DFT results

hafnium carbide (Hf3C2) [Fddd] | r²SCAN | formation energy: -0.93 eV/atom
Cd2SiO4 [Fddd] | r²SCAN | formation energy: -2.07 eV/atom